Calculated properties

At the DFT-PBEsol level, monoclinic ordered PdGe₀.₅Si₀.₅ (100) (space group P2₁) (9.9 Å thick film) shows an average nearest-neighbor distance of 2.466 Å, a slab thickness d between the centres of the outermost atoms of 8.488 Å and a shortest interatomic distance d_min of 2.390 Å. At the DFT-PBEsol level, a (100)-cut slab of IrO₂ (iridium(IV) oxide) (t ≈ 11 Å, outermost O atoms replaced with S) shows an average nearest-neighbor distance of 1.993 Å, a distance between the outermost atomic planes of 11.83 Å and a nearest-neighbour distance from a substitution site to the rest of the slab of 2.168 Å. According to DFT-PBE, WC-type niobium(III) nitride (112̄0) (10.4 Å thick film) has an average nearest-neighbor distance of 2.171 Å, a slab thickness d between the centres of the outermost atoms of 8.690 Å and a shortest interatomic distance d_min of 2.058 Å. At the DFT-PBEsol level, the (100) surface of SnSi2CGe2 (space group Imm2) (3.6 Å film) shows an average nearest-neighbor distance of 2.135 Å, a slab thickness d between the centres of the outermost atoms of 4.569 Å and a shortest interatomic distance d_min of 1.784 Å. At the DFT-PBEsol level, the (001) surface of RuO2 (space group P42/mnm) (7.7 Å film) shows an average nearest-neighbor distance of 1.881 Å, a slab thickness d between the centres of the outermost atoms of 6.015 Å and a shortest interatomic distance d_min of 1.827 Å. According to DFT-PBEsol, hexagonal cadmium(II) telluride (101̄0) (7.9 Å thick film) has an average nearest-neighbor distance of 2.750 Å, a slab thickness d between the centres of the outermost atoms of 5.888 Å and a shortest interatomic distance d_min of 2.708 Å. According to DFT-PBE, trigonal AuPdSn₂ (112̄0) (space group P3̄m1) (8.4 Å thick film) has an average nearest-neighbor distance of 2.746 Å, a slab thickness d between the centres of the outermost atoms of 6.355 Å and a shortest interatomic distance d_min of 2.681 Å. According to DFT-PBEsol, the (11-20) surface of PbSn (space group R-3m) (8.5 Å film) has an average nearest-neighbor distance of 3.220 Å, a slab thickness d between the centres of the outermost atoms of 6.588 Å and a shortest interatomic distance d_min of 3.094 Å. At the DFT-PBEsol level, tetragonal Al₂CuNi (110) (space group P4/mmm) (8.2 Å thick film) shows an average nearest-neighbor distance of 2.467 Å, a slab thickness d between the centres of the outermost atoms of 6.325 Å and a shortest interatomic distance d_min of 2.387 Å. At the DFT-PBE level, the (100) surface of CuCrF4 (space group Cmmm) (10.1 Å film) shows an average nearest-neighbor distance of 1.969 Å, a slab thickness d between the centres of the outermost atoms of 9.183 Å and a shortest interatomic distance d_min of 1.909 Å. According to DFT-PBE, the (100) surface of Sc5GaN6 (space group C2/m) (13.5 Å film) has an average nearest-neighbor distance of 2.189 Å, a slab thickness d between the centres of the outermost atoms of 11.17 Å and a shortest interatomic distance d_min of 2.162 Å. According to DFT-PBEsol, hexagonal ClCs₂PTi (112̄0) (space group P6̄m2) (6.4 Å thick film) has an average nearest-neighbor distance of 2.954 Å, a slab thickness d between the centres of the outermost atoms of 4.807 Å and a shortest interatomic distance d_min of 2.218 Å. At the DFT-r2SCAN level, the (110) surface of alpha-WB (space group I41/amd) (5.5 Å film) shows an average nearest-neighbor distance of 2.066 Å, a slab thickness d between the centres of the outermost atoms of 4.487 Å and a shortest interatomic distance d_min of 1.817 Å. At the DFT-PBEsol level, a (100)-cut slab of Au₃In (t ≈ 7 Å, outermost Au atoms replaced with Li) shows an average nearest-neighbor distance of 2.767 Å, a distance between the outermost atomic planes of 4.458 Å and a nearest-neighbour distance from a substitution site to the rest of the slab of 2.731 Å. At the DFT-PBEsol level, alpha-nickel sulphide (101̄0) (space group P6₃/mmc) (8.8 Å thick film) shows an average nearest-neighbor distance of 2.301 Å, a slab thickness d between the centres of the outermost atoms of 7.710 Å and a shortest interatomic distance d_min of 2.286 Å. According to DFT-PBEsol, hexagonal cadmium monosulfide (112̄0) (8.3 Å thick film) has an average nearest-neighbor distance of 2.470 Å, a slab thickness d between the centres of the outermost atoms of 6.529 Å and a shortest interatomic distance d_min of 2.444 Å. At the DFT-PBE level, MnP-type nickel monosilicide (001) (space group Pnma) (11.3 Å thick film) shows an average nearest-neighbor distance of 2.284 Å, a slab thickness d between the centres of the outermost atoms of 9.934 Å and a shortest interatomic distance d_min of 2.259 Å. At the DFT (LDA) level, the (100) surface of ZrSiS (space group P4/nmm) (10.5 Å film) shows an average nearest-neighbor distance of 2.521 Å, a slab thickness d between the centres of the outermost atoms of 8.973 Å and a shortest interatomic distance d_min of 2.420 Å. According to DFT-PBEsol, the (010) surface of InGaSb2 (space group Cm) (8.5 Å film) has an average nearest-neighbor distance of 2.857 Å, a slab thickness d between the centres of the outermost atoms of 6.141 Å and a shortest interatomic distance d_min of 2.768 Å. At the r²SCAN+D3(BJ) level, a two-dimensional structure of monoclinic HfSe₈TiZr₂ (space group P2/m) (1L) shows an average nearest-neighbor distance of 2.628 Å, a distance between the outermost atomic planes of 3.190 Å, a cell length a of 3.729 Å and a cell length b of 12.90 Å. According to DFT-PBE, corundum-type divanadium trioxide (0001) (7.2 Å thick film) has an average nearest-neighbor distance of 1.879 Å, a slab thickness d between the centres of the outermost atoms of 5.966 Å and a shortest interatomic distance d_min of 1.787 Å. According to DFT-PBE, a (101̄0)-cut slab of ZrN (zirconium(III) nitride) (t ≈ 8 Å, outermost Zr atoms replaced with Ta) has an average nearest-neighbor distance of 2.204 Å, a distance between the outermost atomic planes of 6.661 Å and a nearest-neighbour distance from a substitution site to the rest of the slab of 2.135 Å. According to DFT-PBEsol, the (110) surface of Fe2CoPd (space group P4/mmm) (7.6 Å film) has an average nearest-neighbor distance of 2.439 Å, a slab thickness d between the centres of the outermost atoms of 5.800 Å and a shortest interatomic distance d_min of 2.361 Å. According to PBE+D3(BJ), a two-dimensional structure of monoclinic S₂Se₂SnZr (space group P2/m) (thickness of 2 layers) has an average nearest-neighbor distance of 2.611 Å, a distance between the outermost atomic planes of 9.189 Å and an average layer-to-layer distance of 5.937 Å.